perovskite-type CaTiO<sub>3</sub>/CaHfO<sub>3</sub> superlattice with (110) interfaces, repeat unit of 1 then 1 cation planes, zero applied stress, space group P21/c, axes a ≤ b of the pseudocubic cell
functional: LDA
remark: the same calculation in r2SCAN+rVV10 missed its lab check
soft-mode wavenumber along a: 207 1/cm
soft-mode frequency (E ∥ b): 139 1/cm
soft-mode frequency (E ∥ c): 168 1/cm
fraction of the a-axis ionic permittivity due to the soft mode: 0.33
soft-mode fraction of the ionic dielectric tensor component ε<sub>ion</sub>,bb: 0.11
ratio of the soft-mode dielectric strength to the ionic permittivity along c: 0.20

perovskite cell of 8 SrZrO<sub>3</sub> units with 1 of its zirconium atoms replaced by silicon, R-3 phase, no external stress, a ≤ b ≤ c in pseudocubic notation
functional: PBEsol
remark: the same calculation in r2SCAN+rVV10 missed its lab check
soft-mode wavenumber along a: 57 1/cm
soft-mode frequency (E ∥ b): 57 1/cm
soft-mode frequency (E ∥ c): 57 1/cm
fraction of the a-axis ionic permittivity due to the soft mode: 0.10
soft-mode fraction of the ionic dielectric tensor component ε<sub>ion</sub>,bb: 0.10
ratio of the soft-mode dielectric strength to the ionic permittivity along c: 0.10

rock-salt MgO with 1 Ti on Mg sites and 1 Mg vacancy in a 16-formula-unit supercell, lowest-energy config. found, stress = 0, SG I4/mmm, pseudocubic a ≤ b ≤ c
functional: r2SCAN+rVV10
remark: this method missed its lab check
soft-mode wavenumber along a: 243 1/cm
soft-mode frequency (E ∥ b): 243 1/cm
soft-mode frequency (E ∥ c): 331 1/cm
fraction of the a-axis ionic permittivity due to the soft mode: 0.21
soft-mode fraction of the ionic dielectric tensor component ε<sub>ion</sub>,bb: 0.21
ratio of the soft-mode dielectric strength to the ionic permittivity along c: 0.33

rock-salt MgO with 1 Ga and 1 Li on Mg sites in a 16-formula-unit supercell, lowest-energy config. found, stress = 0, SG I4/mmm, pseudocubic a ≤ b ≤ c
functional: PBEsol
remark: the same calculation in r2SCAN+rVV10 missed its lab check
soft-mode wavenumber along a: 357 1/cm
soft-mode frequency (E ∥ b): 357 1/cm
soft-mode frequency (E ∥ c): 355 1/cm
fraction of the a-axis ionic permittivity due to the soft mode: 0.18
soft-mode fraction of the ionic dielectric tensor component ε<sub>ion</sub>,bb: 0.18
ratio of the soft-mode dielectric strength to the ionic permittivity along c: 0.26

anatase TiO<sub>2</sub> with 4 Ti replaced by Sb and 1 Ti vacancy per 12 f.u., lowest-energy configuration found, zero stress, space group P1, axes of the ideal anatase cell with a ≤ b
functional: r2SCAN+rVV10
remark: this method missed its lab check
soft-mode wavenumber along a: 276 1/cm
soft-mode frequency (E ∥ b): 293 1/cm
soft-mode frequency (E ∥ c): 443 1/cm
fraction of the a-axis ionic permittivity due to the soft mode: 0.18
soft-mode fraction of the ionic dielectric tensor component ε<sub>ion</sub>,bb: 0.21
ratio of the soft-mode dielectric strength to the ionic permittivity along c: 0.17

Sr<sub>4</sub>Ti<sub>3</sub>O<sub>10</sub> in the Ruddlesden-Popper structure with 2 substitutional Ca on the Sr sublattice per 2-formula-unit cell, lowest arrangement found, stress-free, space group Pc, the ideal Ruddlesden-Popper cell's axes a ≤ b
functional: PBEsol
remark: the same calculation in r2SCAN+rVV10 missed its lab check; the Ruddlesden-Popper cell can't hold tilts that may lower it; the cell is polar, so this may be a frozen ferroelectric's response
soft-mode wavenumber along a: 65 1/cm
soft-mode frequency (E ∥ b): 65 1/cm
soft-mode frequency (E ∥ c): 180 1/cm
fraction of the a-axis ionic permittivity due to the soft mode: 0.31
soft-mode fraction of the ionic dielectric tensor component ε<sub>ion</sub>,bb: 0.31
ratio of the soft-mode dielectric strength to the ionic permittivity along c: 0.10

perovskite BaZrO3 with 1 Al for Zr and 1 F for O in 8 formula units, lowest arrangement found, stress-free, space group P4, pseudocubic axes a ≤ b ≤ c
functional: r2SCAN+rVV10
remark: this method missed its lab check; its symmetry isn't settled
soft-mode wavenumber along a: 119 1/cm
soft-mode frequency (E ∥ b): 119 1/cm
soft-mode frequency (E ∥ c): 118 1/cm
fraction of the a-axis ionic permittivity due to the soft mode: 0.18
soft-mode fraction of the ionic dielectric tensor component ε<sub>ion</sub>,bb: 0.18
ratio of the soft-mode dielectric strength to the ionic permittivity along c: 0.46

perovskite-phase KNbO<sub>3</sub>, (111) film, 0% equibiaxial in-plane strain, Cm phase, pseudocubic axes labelled so that a ≤ b ≤ c
functional: r2SCAN+rVV10
remark: this method missed its lab check; functionals give different space groups; the cell is polar, so this may be a frozen ferroelectric's response; r2SCAN+rVV10 missed a lab check of how strain shifts anatase's soft mode
soft-mode wavenumber along a: 201 1/cm
soft-mode frequency (E ∥ b): 216 1/cm
soft-mode frequency (E ∥ c): 216 1/cm
fraction of the a-axis ionic permittivity due to the soft mode: 0.77
soft-mode fraction of the ionic dielectric tensor component ε<sub>ion</sub>,bb: 0.54
ratio of the soft-mode dielectric strength to the ionic permittivity along c: 0.54

B1 CaO with 1 substitutional Mg on the Ca sublattice per 16-formula-unit supercell, stress-free, space group Im-3m, pseudocubic axes a ≤ b ≤ c
functional: LDA
remark: the same calculation in r2SCAN+rVV10 missed its lab check
soft-mode wavenumber along a: 197 1/cm
soft-mode frequency (E ∥ b): 197 1/cm
soft-mode frequency (E ∥ c): 197 1/cm
fraction of the a-axis ionic permittivity due to the soft mode: 0.19
soft-mode fraction of the ionic dielectric tensor component ε<sub>ion</sub>,bb: 0.19
ratio of the soft-mode dielectric strength to the ionic permittivity along c: 0.19

perovskite CaTiO3 with 1 Ga for Ti and 1 Ta for Ti in 8 formula units, lowest arrangement found, stress-free, space group P1, pseudocubic axes a ≤ b ≤ c
functional: LDA
remark: the same calculation in r2SCAN+rVV10 missed its lab check; the cell is polar, so this may be a frozen ferroelectric's response
soft-mode wavenumber along a: 58 1/cm
soft-mode frequency (E ∥ b): 84 1/cm
soft-mode frequency (E ∥ c): 58 1/cm
fraction of the a-axis ionic permittivity due to the soft mode: 0.49
soft-mode fraction of the ionic dielectric tensor component ε<sub>ion</sub>,bb: 0.41
ratio of the soft-mode dielectric strength to the ionic permittivity along c: 0.28

perovskite-phase GdScO<sub>3</sub>, orthorhombic Pnma film, (110) epitaxy, isotropic in-plane strain +2%, pseudocubic axes b ≥ a
functional: LDA
remark: the same calculation in r2SCAN+rVV10 missed its lab check; r2SCAN+rVV10 missed a lab check of how strain shifts anatase's soft mode
soft-mode wavenumber along a: 177 1/cm
soft-mode frequency (E ∥ b): 177 1/cm
soft-mode frequency (E ∥ c): 142 1/cm
fraction of the a-axis ionic permittivity due to the soft mode: 0.27
soft-mode fraction of the ionic dielectric tensor component ε<sub>ion</sub>,bb: 0.27
ratio of the soft-mode dielectric strength to the ionic permittivity along c: 0.55

perovskite (CaTiO<sub>3</sub>)_8 containing 2 Ca-site Na and 2 Ti-site Nb, single SQS, zero stress, space group P1, pseudocubic axes with a ≤ b ≤ c
functional: LDA
remark: the same calculation in r2SCAN+rVV10 missed its lab check; the perovskite cell's tilts and polarity may come from its cation order; the cell is polar, so this may be a frozen ferroelectric's response
soft-mode wavenumber along a: 85 1/cm
soft-mode frequency (E ∥ b): 84 1/cm
soft-mode frequency (E ∥ c): 108 1/cm
fraction of the a-axis ionic permittivity due to the soft mode: 0.29
soft-mode fraction of the ionic dielectric tensor component ε<sub>ion</sub>,bb: 0.35
ratio of the soft-mode dielectric strength to the ionic permittivity along c: 0.09